Relaxed structures from a DFT study of Si on C's site at the Frank partial of interstitial type in C (Fd-3m)

They can include metastable forms and reference structures, such as a clean host or a free molecule. Learned potentials proposed many of the starting structures, and made any amorphous part.

The defect in the dipole's cell (C623Si), relaxed in r2SCAN:
624
Lattice="13.1884 -13.3421 0.0001 13.2961 13.3421 0.0001 0 0 10.0687" pbc="T T T"
C 16.671 -8.151 0.004
C 16.697 -6.622 0.029
C 12.283 -6.46 0.007
C 9.33 -6.071 0.001
C 13.759 -5.958 0.022
C 9.312 -4.506 0.027
C 13.77 -4.419 0.05
C 10.791 -3.917 0.046
C 15.326 3.918 0.043
C 12.34 4.416 0.043
C 16.805 4.513 0.025
C 12.348 5.965 -0.001
C 13.834 6.469 0
C 9.4 6.63 0.029
C 9.429 8.161 0.004
C 18.177 -6.249 0.05
C 18.205 -4.684 0.069
C 19.679 -4.316 0.071
C 15.265 -3.95 0.067
C 19.734 -2.735 0.09
C 15.287 -2.386 0.098
C 10.781 -2.348 0.079
C 7.78 -1.945 0.083
C 16.788 -1.918 0.127
C 12.289 -1.819 0.087
C 12.302 -0.255 0.113
C 13.809 0.248 0.112
C 13.823 1.81 0.084
C 9.316 1.921 0.127
C 18.33 1.952 0.083
C 15.332 2.347 0.077
C 10.819 2.386 0.097
C 6.366 2.743 0.091
C 10.84 3.951 0.065
C 6.418 4.325 0.072
C 7.893 4.692 0.069
C 7.915 6.258 0.051
C 16.781 -0.302 0.191
C 9.326 0.304 0.192
C 7.85 -0.165 0.295
C 18.256 0.169 0.295
C 5.331 -0.901 1.007
C 20.773 0.914 1.007
C 23.571 -1.24 1.138
C 3.877 -0.721 1.072
C 22.236 -0.699 1.093
C 3.866 0.714 1.094
C 22.227 0.736 1.072
C 2.532 1.262 1.142
C 14.491 12.077 1.15
C 12.997 -12.572 1.156
C 15.847 -10.582 1.204
C 11.586 -10.525 1.189
C 13.007 -10.005 1.203
C 8.636 -8.696 1.218
C 13.013 -8.491 1.233
C 10.092 -8.066 1.231
C 14.473 -8.01 1.248
C 7.137 -6.304 1.241
C 7.117 -4.749 1.244
C 4.123 -3.135 1.189
C 21.945 -3.102 1.222
C 23.441 -2.734 1.197
C 5.55 -2.389 1.182
C 24.911 1.282 1.15
C 20.558 2.402 1.182
C 4.153 3.116 1.224
C 21.987 3.148 1.19
C 18.996 4.76 1.244
C 18.979 6.316 1.24
C 11.628 6.489 1.235
C 16.054 6.545 1.246
C 11.635 8.024 1.241
C 16.023 8.078 1.228
C 13.096 8.505 1.229
C 17.477 8.709 1.217
C 13.1 10.021 1.201
C 14.522 10.541 1.188
C 13.109 12.59 1.155
C 17.39 -8.724 1.259
C 18.898 -6.847 1.307
C 10.073 -6.536 1.255
C 14.49 -6.488 1.275
C 15.973 -6.055 1.293
C 11.542 -5.963 1.271
C 20.402 -4.928 1.307
C 15.997 -4.505 1.319
C 11.537 -4.417 1.299
C 17.485 -4.087 1.337
C 8.566 -4.036 1.289
C 13.029 -3.895 1.314
C 8.534 -2.419 1.331
C 13.036 -2.341 1.341
C 10.034 -1.833 1.348
C 16.077 1.835 1.347
C 13.08 2.328 1.331
C 17.577 2.425 1.331
C 13.091 3.868 1.298
C 17.547 4.044 1.288
C 8.613 4.092 1.337
C 14.584 4.416 1.292
C 10.104 4.508 1.317
C 5.689 4.938 1.308
C 14.6 5.971 1.255
C 10.124 6.059 1.289
C 7.176 6.858 1.305
C 8.706 8.737 1.259
C 17.522 -2.495 1.375
C 19.019 -2.088 1.421
C 14.545 -1.844 1.358
C 14.551 -0.273 1.381
C 10.06 -0.238 1.412
C 16.048 0.238 1.412
C 11.557 0.271 1.381
C 11.563 1.841 1.355
C 7.082 2.094 1.422
C 8.579 2.498 1.375
C 18.985 -0.427 1.664
C 7.119 0.433 1.666
C 5.731 -0.067 2.157
C 20.373 0.079 2.155
C 21.468 -1.035 2.342
C 4.634 1.047 2.342
C 13.672 -12.061 2.418
C 3.358 -2.728 2.433
C 3.251 -1.241 2.361
C 1.862 -0.748 2.395
C 24.25 -0.74 2.403
C 1.854 0.76 2.403
C 24.245 0.767 2.396
C 22.855 1.255 2.362
C 22.751 2.742 2.435
C 12.442 5.903 2.396
C 12.434 12.081 2.417
C 13.711 -10.523 2.456
C 10.865 -10.03 2.454
C 15.154 -10.044 2.469
C 10.837 -8.527 2.483
C 15.19 -8.544 2.501
C 16.671 -8.151 2.521
C 12.286 -7.985 2.497
C 7.87 -6.74 2.499
C 16.697 -6.622 2.547
C 12.283 -6.46 2.524
C 9.33 -6.071 2.519
C 13.759 -5.958 2.54
C 9.312 -4.506 2.544
C 6.381 -4.319 2.491
C 6.322 -2.761 2.478
C 21.239 -2.507 2.476
C 4.859 2.519 2.476
C 19.787 2.773 2.478
C 19.731 4.331 2.491
C 12.361 4.39 2.535
C 16.803 4.513 2.543
C 21.189 5.065 2.485
C 16.788 6.081 2.517
C 13.864 6.46 2.492
C 9.353 6.629 2.535
C 18.245 6.752 2.499
C 13.828 7.999 2.49
C 9.419 8.167 2.52
C 18.219 8.289 2.484
C 15.275 8.54 2.48
C 10.903 8.597 2.485
C 15.245 10.046 2.452
C 10.94 10.082 2.452
C 12.395 10.546 2.452
C 18.177 -6.248 2.568
C 18.204 -4.684 2.586
C 13.77 -4.418 2.567
C 19.678 -4.315 2.588
C 10.791 -3.917 2.563
C 15.265 -3.95 2.584
C 19.733 -2.734 2.608
C 15.287 -2.385 2.615
C 10.781 -2.347 2.596
C 7.78 -1.945 2.6
C 16.788 -1.918 2.644
C 12.289 -1.818 2.605
C 12.302 -0.253 2.631
C 13.808 0.252 2.631
C 13.823 1.815 2.603
C 9.313 1.917 2.644
C 18.329 1.952 2.6
C 15.331 2.348 2.595
C 10.818 2.385 2.614
C 6.362 2.74 2.608
C 10.836 3.948 2.578
C 15.325 3.919 2.561
C 6.413 4.322 2.587
C 7.883 4.686 2.583
C 7.887 6.261 2.552
C 16.781 -0.302 2.709
C 9.325 0.302 2.708
C 7.849 -0.168 2.812
C 18.256 0.17 2.812
C 5.329 -0.902 3.525
C 20.773 0.914 3.524
C 3.876 -0.722 3.589
C 22.237 -0.699 3.611
C 3.865 0.714 3.611
C 22.227 0.736 3.589
C 12.997 -12.572 3.674
C 15.847 -10.582 3.722
C 11.586 -10.525 3.706
C 13.007 -10.005 3.721
C 8.636 -8.696 3.735
C 13.013 -8.491 3.75
C 10.092 -8.066 3.748
C 4.122 -3.135 3.707
C 21.944 -3.101 3.741
C 23.44 -2.738 3.721
C 5.55 -2.39 3.699
C 23.571 -1.242 3.66
C 2.532 1.262 3.66
C 24.911 1.282 3.668
C 20.558 2.402 3.699
C 4.153 3.116 3.741
C 21.986 3.148 3.707
C 16.019 8.077 3.747
C 13.109 8.541 3.747
C 17.475 8.708 3.735
C 13.116 10.041 3.719
C 14.529 10.553 3.705
C 14.495 12.083 3.667
C 13.11 12.591 3.673
C 17.39 -8.725 3.778
C 14.473 -8.01 3.765
C 18.9 -6.847 3.829
C 10.073 -6.536 3.772
C 14.49 -6.488 3.793
C 7.137 -6.304 3.758
C 15.973 -6.055 3.81
C 11.542 -5.963 3.788
C 20.401 -4.926 3.826
C 7.117 -4.749 3.761
C 21.892 -4.603 3.777
C 15.997 -4.505 3.837
C 11.537 -4.417 3.816
C 8.566 -4.036 3.807
C 13.029 -3.895 3.831
C 8.534 -2.419 3.849
C 17.576 2.425 3.848
C 13.091 3.89 3.832
C 17.547 4.044 3.806
C 14.581 4.418 3.816
C 10.066 4.482 3.839
C 18.996 4.76 3.761
C 5.691 4.938 3.827
C 9.946 6.02 3.815
C 14.579 5.965 3.788
C 18.978 6.316 3.758
Si 11.613 6.476 3.795
C 16.044 6.544 3.772
C 7.178 6.86 3.829
C 11.629 8.19 3.755
C 17.485 -4.087 3.855
C 17.522 -2.494 3.893
C 13.036 -2.341 3.858
C 19.019 -2.087 3.939
C 10.034 -1.833 3.865
C 14.545 -1.844 3.875
C 14.551 -0.273 3.899
C 10.059 -0.236 3.93
C 16.048 0.238 3.93
C 11.557 0.273 3.899
C 11.563 1.845 3.875
C 16.076 1.835 3.865
C 7.076 2.084 3.94
C 13.076 2.339 3.859
C 8.567 2.485 3.894
C 8.595 4.064 3.856
C 18.985 -0.427 4.182
C 7.116 0.43 4.184
C 5.729 -0.07 4.675
C 20.372 0.079 4.673
C 13.672 -12.061 4.937
C 3.251 -1.241 4.88
C 21.468 -1.035 4.86
C 1.862 -0.748 4.914
C 24.251 -0.74 4.922
C 1.854 0.76 4.922
C 24.245 0.767 4.914
C 4.634 1.047 4.86
C 22.855 1.256 4.879
C 12.434 12.081 4.937
C 13.711 -10.523 4.974
C 10.865 -10.03 4.971
C 15.154 -10.044 4.987
C 10.837 -8.527 5
C 15.19 -8.545 5.018
C 16.671 -8.151 5.039
C 12.286 -7.985 5.014
C 7.87 -6.74 5.016
C 12.283 -6.46 5.041
C 9.33 -6.071 5.036
C 6.381 -4.319 5.008
C 6.322 -2.761 4.995
C 3.358 -2.728 4.952
C 21.239 -2.507 4.995
C 4.859 2.518 4.995
C 22.751 2.742 4.952
C 19.787 2.773 4.995
C 19.731 4.331 5.008
C 21.189 5.065 5.002
C 16.788 6.081 5.037
C 18.245 6.751 5.017
C 13.826 7.998 5.019
C 9.419 8.166 5.039
C 18.219 8.289 5.002
C 15.274 8.54 5.001
C 10.903 8.595 5.028
C 15.245 10.046 4.971
C 10.94 10.081 5.002
C 12.395 10.546 4.976
C 16.698 -6.622 5.065
C 18.177 -6.248 5.088
C 13.759 -5.958 5.057
C 18.204 -4.684 5.104
C 9.312 -4.506 5.061
C 13.77 -4.418 5.084
C 19.678 -4.315 5.107
C 10.791 -3.917 5.08
C 15.265 -3.95 5.101
C 19.733 -2.734 5.126
C 15.287 -2.385 5.132
C 10.781 -2.347 5.114
C 7.78 -1.945 5.118
C 12.289 -1.818 5.122
C 12.302 -0.253 5.149
C 13.808 0.252 5.149
C 13.822 1.815 5.124
C 18.329 1.952 5.117
C 15.331 2.348 5.114
C 10.817 2.384 5.135
C 6.363 2.739 5.127
C 10.836 3.946 5.11
C 15.325 3.919 5.082
C 6.413 4.321 5.109
C 12.361 4.386 5.12
C 16.803 4.513 5.062
C 7.883 4.686 5.109
C 7.887 6.261 5.105
C 13.863 6.458 5.072
C 9.351 6.628 5.079
C 16.788 -1.918 5.162
C 16.781 -0.302 5.226
C 9.324 0.303 5.227
C 9.313 1.917 5.163
C 12.438 5.896 5.201
C 7.849 -0.167 5.33
C 18.256 0.17 5.329
C 5.33 -0.902 6.042
C 20.773 0.914 6.042
C 3.876 -0.722 6.108
C 22.236 -0.699 6.129
C 3.866 0.714 6.129
C 22.227 0.736 6.107
C 12.997 -12.572 6.192
C 15.847 -10.582 6.24
C 11.586 -10.525 6.224
C 13.007 -10.005 6.238
C 4.123 -3.135 6.224
C 23.44 -2.734 6.246
C 5.55 -2.389 6.217
C 23.571 -1.24 6.182
C 2.532 1.262 6.178
C 24.911 1.282 6.185
C 20.558 2.402 6.217
C 21.987 3.148 6.224
C 13.099 10.02 6.239
C 14.522 10.54 6.224
C 14.491 12.076 6.185
C 13.109 12.59 6.192
C 8.636 -8.696 6.252
C 17.389 -8.725 6.296
C 13.013 -8.491 6.267
C 10.092 -8.066 6.265
C 14.473 -8.01 6.282
C 10.073 -6.536 6.289
C 14.49 -6.488 6.31
C 7.138 -6.304 6.275
C 15.973 -6.055 6.328
C 11.542 -5.963 6.305
C 20.402 -4.928 6.346
C 7.117 -4.749 6.279
C 11.537 -4.417 6.333
C 8.566 -4.036 6.324
C 13.029 -3.895 6.348
C 21.945 -3.102 6.261
C 4.153 3.116 6.259
C 17.547 4.044 6.324
C 14.584 4.415 6.339
C 18.996 4.76 6.279
C 5.69 4.937 6.346
C 14.6 5.971 6.32
C 10.123 6.057 6.334
C 18.979 6.316 6.275
C 16.054 6.545 6.298
C 11.634 8.022 6.286
C 16.023 8.078 6.267
C 13.095 8.503 6.269
C 8.706 8.737 6.296
C 17.476 8.709 6.253
C 18.898 -6.847 6.351
C 15.997 -4.505 6.354
C 17.485 -4.088 6.372
C 17.522 -2.495 6.41
C 8.534 -2.419 6.366
C 13.036 -2.341 6.376
C 10.034 -1.833 6.383
C 14.545 -1.844 6.392
C 14.551 -0.273 6.417
C 10.059 -0.237 6.448
C 16.048 0.238 6.447
C 11.557 0.271 6.418
C 11.563 1.841 6.395
C 16.077 1.835 6.383
C 13.08 2.328 6.386
C 17.577 2.425 6.366
C 8.579 2.497 6.412
C 13.09 3.868 6.365
C 8.612 4.091 6.375
C 10.103 4.507 6.358
C 11.627 6.486 6.352
C 7.176 6.858 6.353
C 19.019 -2.088 6.456
C 7.082 2.093 6.458
C 18.985 -0.428 6.699
C 7.119 0.433 6.701
C 5.731 -0.067 7.191
C 20.372 0.079 7.19
C 3.25 -1.242 7.397
C 21.467 -1.035 7.377
C 1.86 -0.751 7.431
C 24.251 -0.741 7.44
C 1.854 0.758 7.439
C 24.245 0.767 7.432
C 4.635 1.048 7.377
C 22.855 1.255 7.397
C 13.672 -12.061 7.454
C 13.711 -10.524 7.491
C 10.865 -10.03 7.488
C 15.154 -10.044 7.504
C 10.837 -8.527 7.517
C 15.19 -8.545 7.536
C 12.286 -7.985 7.531
C 7.871 -6.74 7.533
C 6.382 -4.319 7.525
C 6.323 -2.761 7.512
C 3.357 -2.729 7.469
C 21.239 -2.508 7.512
C 4.861 2.52 7.512
C 22.751 2.742 7.469
C 19.787 2.772 7.512
C 19.732 4.33 7.525
C 21.189 5.065 7.519
C 18.249 6.752 7.536
C 13.825 7.996 7.533
C 18.221 8.289 7.519
C 15.274 8.539 7.518
C 10.913 8.557 7.535
C 15.243 10.044 7.488
C 10.949 10.059 7.504
C 12.394 10.538 7.491
C 12.433 12.077 7.453
C 16.671 -8.151 7.557
C 16.697 -6.622 7.583
C 12.283 -6.46 7.558
C 18.177 -6.249 7.606
C 9.33 -6.071 7.553
C 13.759 -5.958 7.574
C 18.205 -4.684 7.622
C 9.312 -4.506 7.578
C 13.77 -4.419 7.601
C 19.68 -4.316 7.624
C 10.791 -3.917 7.597
C 15.265 -3.95 7.618
C 19.734 -2.735 7.644
C 15.287 -2.386 7.649
C 10.781 -2.348 7.631
C 7.78 -1.945 7.635
C 12.289 -1.819 7.639
C 13.823 1.81 7.643
C 18.33 1.951 7.634
C 15.332 2.347 7.633
C 6.366 2.743 7.644
C 15.326 3.918 7.6
C 10.84 3.951 7.622
C 6.418 4.325 7.625
C 12.339 4.415 7.608
C 16.805 4.513 7.58
C 7.893 4.692 7.623
C 12.347 5.964 7.597
C 16.794 6.082 7.556
C 7.915 6.257 7.606
C 13.834 6.468 7.565
C 9.4 6.63 7.584
C 9.429 8.16 7.555
C 16.788 -1.918 7.678
C 12.302 -0.255 7.666
C 16.781 -0.302 7.743
C 13.809 0.248 7.668
C 9.325 0.304 7.744
C 9.316 1.921 7.68
C 10.819 2.386 7.651
C 7.85 -0.165 7.847
C 18.256 0.169 7.846
C 5.331 -0.901 8.559
C 3.877 -0.722 8.624
C 22.237 -0.702 8.645
C 3.866 0.714 8.646
C 22.228 0.734 8.624
C 20.774 0.914 8.558
C 12.996 -12.573 8.708
C 11.586 -10.525 8.741
C 4.123 -3.135 8.741
C 5.55 -2.389 8.734
C 23.572 -1.247 8.694
C 2.532 1.261 8.695
C 24.911 1.282 8.702
C 20.559 2.401 8.734
C 21.987 3.148 8.741
C 14.521 10.539 8.74
C 14.49 12.075 8.702
C 13.109 12.588 8.708
C 15.847 -10.582 8.756
C 13.007 -10.005 8.755
C 8.636 -8.696 8.769
C 17.391 -8.724 8.812
C 13.013 -8.491 8.784
C 10.092 -8.066 8.782
C 14.473 -8.01 8.799
C 10.073 -6.536 8.807
C 14.49 -6.488 8.827
C 7.139 -6.304 8.792
C 15.972 -6.055 8.845
C 11.542 -5.963 8.823
C 7.118 -4.749 8.796
C 8.567 -4.036 8.841
C 21.948 -3.105 8.775
C 23.445 -2.747 8.756
C 4.154 3.116 8.776
C 17.549 4.043 8.841
C 18.998 4.76 8.796
C 14.575 5.971 8.822
C 10.128 6.061 8.845
C 18.982 6.317 8.792
C 11.618 6.494 8.828
C 16.046 6.546 8.807
C 11.632 8.02 8.799
C 16.021 8.078 8.782
C 13.094 8.503 8.783
C 8.71 8.734 8.812
C 17.476 8.709 8.769
C 13.099 10.018 8.754
C 18.906 -6.848 8.863
C 20.406 -4.929 8.861
C 15.997 -4.505 8.871
C 11.536 -4.417 8.85
C 17.485 -4.088 8.889
C 13.028 -3.896 8.865
C 17.522 -2.495 8.927
C 8.534 -2.419 8.883
C 13.036 -2.342 8.893
C 10.034 -1.833 8.9
C 14.545 -1.846 8.909
C 14.552 -0.277 8.933
C 11.557 0.271 8.934
C 11.563 1.843 8.91
C 16.078 1.833 8.899
C 13.075 2.337 8.893
C 17.578 2.424 8.882
C 8.58 2.5 8.928
C 13.082 3.893 8.865
C 8.615 4.094 8.89
C 14.577 4.42 8.85
C 10.105 4.509 8.872
C 5.693 4.938 8.861
C 7.19 6.857 8.863
C 19.019 -2.088 8.973
C 10.06 -0.237 8.964
C 16.049 0.236 8.964
C 7.083 2.096 8.974
C 18.985 -0.428 9.216
C 7.12 0.434 9.218
C 5.732 -0.067 9.708
C 20.372 0.078 9.707
C 3.25 -1.242 9.913
C 21.467 -1.036 9.893
C 1.86 -0.751 9.947
C 24.245 0.767 9.947
C 4.635 1.048 9.894
C 22.855 1.255 9.913
C 13.672 -12.061 9.97
C 13.711 -10.523 10.008
C 10.865 -10.03 10.005
C 15.154 -10.044 10.021
C 10.837 -8.527 10.035
C 12.286 -7.985 10.049
C 6.382 -4.319 10.042
C 6.323 -2.761 10.029
C 3.357 -2.728 9.985
C 21.239 -2.508 10.027
C 24.251 -0.741 9.954
C 1.854 0.758 9.955
C 4.861 2.52 10.028
C 22.751 2.742 9.986
C 19.787 2.773 10.029
C 19.732 4.33 10.042
C 21.189 5.065 10.036
C 18.249 6.752 10.049
C 13.825 7.996 10.045
C 18.221 8.29 10.035
C 15.274 8.539 10.033
C 15.243 10.044 10.004
C 10.95 10.059 10.019
C 12.394 10.538 10.006
C 12.433 12.077 9.97
C 15.19 -8.544 10.052
C 7.871 -6.74 10.051
C 16.794 6.082 10.066
C 10.914 8.557 10.05
